* AlBr3 (P21/c): r2SCAN+D4 formation energy per atom -1.23 eV per atom [experimental value: formation enthalpy = -527 kJ/mol (298 K)]